Q: What does r2SCAN+rVV10 give for a shorted capacitor of polar (Pca21) Hf0.5Zr0.5O2 (111) between Ir(111) electrodes (6 cation planes thick, ordered alloy, fcc Ir strained to fit the film, abrupt single-domain model, polarization counted from cubic fluorite, with 1 O removed for each outermost cation at its top interface, polarized toward the top interface, at the interface that the polarization points away from) (remark: not checked against measurements)?
A: The areal density of contacts from the film's Zr to the electrode's Ir is 13.3 per nm², the shortest length of contacts from the film's Zr to the electrode's Ir is 3.03 Å and the mean length of contacts from the film's Zr to the electrode's Ir is 3.36 Å.